- H$_{2}$CaCdO$_{2}$Cl$_{2}$ (P3m1), m/n superlattice, m = 1, n = 1: GGA-PBE bulk modulus B 31 GPa